{"formula": "Zr3Ni3PdAs4", "sg": "Pm", "xc": "r2SCAN", "ρλ product along the least favorable axis [×10⁻¹⁶ Ω m²]": 164}
{"formula": "Ba3Sr2Al5Sn", "sg": "P-6m2", "xc": "r2SCAN", "ρλ product along the least favorable axis [×10⁻¹⁶ Ω m²]": 48.5}
{"formula": "Sr2Ir3PdSn4", "sg": "P-4m2", "xc": "r2SCAN", "ρλ product along the least favorable axis [×10⁻¹⁶ Ω m²]": 44.3}
{"formula": "BaPtGe", "sg": "Pnma", "xc": "r2SCAN", "ρλ product along the least favorable axis [×10⁻¹⁶ Ω m²]": 214}
{"formula": "Pd2AgAl", "sg": "P4/mmm", "xc": "r2SCAN", "ρλ product along the least favorable axis [×10⁻¹⁶ Ω m²]": 12.1}
{"formula": "Mn3Ni4Al", "sg": "I4/mmm", "xc": "r2SCAN", "ρλ product along the least favorable axis [×10⁻¹⁶ Ω m²]": 13.1, "degree of spin polarization of the current [%]": 68}
{"formula": "Rh7PtGa4", "sg": "P-1", "xc": "r2SCAN", "ρλ product along the least favorable axis [×10⁻¹⁶ Ω m²]": 17.4}
{"formula": "ThCuAsO", "sg": "P4/nmm", "xc": "r2SCAN", "ρλ product along the least favorable axis [×10⁻¹⁶ Ω m²]": 917}
{"formula": "HfRhAl5", "sg": "P4/mmm", "xc": "r2SCAN", "ρλ product along the least favorable axis [×10⁻¹⁶ Ω m²]": 22.7}
{"formula": "Sr2Mg4GaSn3", "sg": "P-4m2", "xc": "r2SCAN", "ρλ product along the least favorable axis [×10⁻¹⁶ Ω m²]": 219}
{"formula": "Mg2Ag3Zn3", "sg": "Pmmm", "xc": "r2SCAN", "ρλ product along the least favorable axis [×10⁻¹⁶ Ω m²]": 10.8}
{"formula": "Sb2AsP", "sg": "Pm", "xc": "r²SCAN+rVV10", "ρλ product along the least favorable axis [×10⁻¹⁶ Ω m²]": 88.2}
{"formula": "CaSbS3", "sg": "Pnma", "xc": "r2SCAN", "ρλ product along the least favorable axis [×10⁻¹⁶ Ω m²]": 110}
{"formula": "Sc2Zn3Ga2", "sg": "C2/m", "xc": "r2SCAN", "ρλ product along the least favorable axis [×10⁻¹⁶ Ω m²]": 19.4}
{"formula": "Ba2CaCu4O8", "sg": "Cmmm", "xc": "r2SCAN", "ρλ product along the least favorable axis [×10⁻¹⁶ Ω m²]": 344}
{"formula": "RuIrGaAl", "sg": "Pmmm", "xc": "r2SCAN", "ρλ product along the least favorable axis [×10⁻¹⁶ Ω m²]": 11.7}